Computed values

crystal, space group, system, method, result
tetragonal AgAl3As2Se2, "P-4m2, No. 115", at 600 K, r2SCAN, cubic forces at classical thermal displacements percent of harmonic 26; four phonon percent of heat carrying phonons scattering 33; tunnelling percent of conductivity 15
CeCuS2, P21/c, at 300 K, r2SCAN, lattice thermal conductivity within one 100 nm grain (a) 0.81 W/(m K); lattice thermal conductivity within one 100 nm grain (b) 0.96 W/(m K); lattice thermal conductivity within one 100 nm grain (c) 0.90 W/(m K)